Simulation summary

Within DFT (PBEsol), the band of the O-H stretch of weakly hydrogen-bonded OH bonded to Si (the lower in wavenumber of 2 such; one mode per cell) at the reacting site before the step O-H* + Ru(EtCp)(dmpd) → O-Ru(EtCp)* + Hdmpd (dmpd = 2,4-dimethylpentadienyl) on hydroxylated α-cristobalite SiO₂(101) (single silanols, 4.9 OH/nm²) (1.6 nm² supercell) is found to have an average length of the stretching bonds of 0.984 Å.